Calculated properties

When Al2BGaInP5 [Cm] is calculated with HSE, the mean distance from the P site to its first shell of neighbours is 2.306 Å.